Q: What does TM give for TaCuGe2 (P4/nmm) (remark: doubtful: the cell isn't fully relaxed)?
A: The DOS near EF (about ±0.2 eV) is 0.249 states/eV per atom.

Task: estimate the r2SCAN+D3(BJ)-ATM result for orthorhombic ZrTiGe₂O₈ (Immm).
Answer: ε∞ (isotropic average) 4.914 and n∞ (orientational average) 2.217

Task: estimate the MS2 result for tetragonal WZnAl₂ (I4̄m2) (at 15 GPa).
Answer: V/N 13.3 Å³/atom

Task: estimate the PBEsol result for rhombohedral Ga₄AlBN₆ (R3) (at 6 GPa).
Answer: min. optical phonon freq. at Γ (imag. as negative) 160.7 cm-1

Task: estimate the HSE06 result for CsAg2Br3 (Immm).
Answer: crystallographic density Dx 4.894 g/cc, mean distance to the closest neighbouring atom 2.908 angstrom, a 4.701 angstrom, b 5.967 angstrom, cell parameter along the c axis 14.23 angstrom and average Br-site bond length (first coordination sphere) 2.844 angstrom

Q: What does HSE06 give for Ba2SrO3 (Cmcm) (at 6 GPa)?
A: The computed band gap is 3.96 eV.

Q: What does WC give for cubic MgLu₂Zn (Fm3̄m)?
A: The heat of formation is -0.12 eV per atom.

Q: What does r2SCAN give for CaCoRuGe2 (I-4m2)?
A: The phonon-limited basal-plane resistivity at 300 K is 34.91 μΩ-cm, the ρc (phonon-limited, 300 K) is 20.31 μΩ-cm, the electron-phonon interaction constant lambda is 0.347 and the average distance an electron travels between collisions at 300 K is 5.886 nm.

Task: estimate the LDA result for tetragonal Ge₂N₂O (I4/mmm).
Answer: heat of formation -0.54 eV per atom

Q: What does rev-vdW-DF2 give for orthorhombic SrMgZn₂ (Amm2)?
A: The DOS near EF (about ±0.2 eV) is 0.543 states/eV per atom and the average electron speed at the Fermi level is 5.656 10⁵ m/s.

Task: estimate the r2SCAN result for L21 Cu2ZnAl (Fm-3m).
Answer: V/N 12.6 Å³/atom

Q: What does HLE16 give for MgZnSi2P4 (I-4) (on the lattice of CdZnSi2P4)?
A: The computed band gap is 2.44 eV.

Q: What does rVV10 give for trigonal HgB₂C₈N₈ (P3̄m1) (+3% biaxial strain in the (0001) plane, other dimensions held)?
A: The computed band gap is 4.57 eV.

Task: estimate the PBEsol result for monoclinic Zr₂NiGe (P2₁/m) (remark: without LO-TO splitting).
Answer: highest Γ-point phonon frequency 249 cm-1

Task: estimate the rMS-RPBEl result for orthorhombic CsRbPb₂I₆ (Pmn2₁).
Answer: heat of formation -1.03 eV per atom

Q: What does HSE06+D3 give for rhombohedral C₅N₄ (R3c) (at 0.5 GPa)?
A: The ΔV/V is -5.394 %.